Simulation summary

| crystal | space group | system | theory | remark | result |
|---|---|---|---|---|---|
| trigonal Se | P3₁21 | -1% (0001) biaxial strain | LDA | doubtful: it relaxed to a cell whose proportions differ from the given one's by over 8% | energy relative to the unstrained cell 1.044 meV/atom; mean in-plane stress, positive in tension -0.491 GPa |
| Zn₄SeS₂Te | Cm | ε_[100] = +3.6%, uniaxial | PBEsol | - | energy relative to the unstrained cell 6.860 meV/atom; uniaxial stress, positive in tension 2.801 GPa |
| cubic GaN | - | -1.2% (110) biaxial strain | LDA | - | energy relative to the unstrained cell 4.231 meV/atom; mean in-plane stress, positive in tension -5.123 GPa |
| Al₃GaBP₅ | R3m | -1% (0001) biaxial strain | PET-OMat-S+D3(BJ) (machine-learned potential) | - | energy relative to the unstrained cell 2.317 meV/atom; mean in-plane stress, positive in tension -2.022 GPa |